Simulation summary

interstitial C near the interface of SiO2 on the polar faces of 4H-SiC, 0.9 Å into the amorphous SiO2 from interface 2, the C face, (000-1), of 4H-SiC against SiO2, bonded to 2 O + 1 Si at charge +1, bonded to 2 O + 2 Si at charge -2
functional: HISS
remark: one site in one model; includes a wider rearrangement of the stack; the defect moves or rebonds away from this site; not converged with the cell's size; its depth differs with its charge; the same calculation in HSE06 missed its lab check
U_eff (q = -1): 0.68 eV

single N-for-O substitution in an amorphous InGaZnO4 model obtained by cooling at 3 K ps⁻¹, at an O site originally bonded to Ga at 1.88 Å, Zn at 2.02 Å, Zn at 2.10 Å, In at 2.29 Å
functional: HSE06
remark: a learned potential made the glass; not checked against measurements, and a related check on crystals missed; a single hole may be bound too weakly; one site in one model; includes a lasting rearrangement of the glass
effective U of the defect: -0.64 eV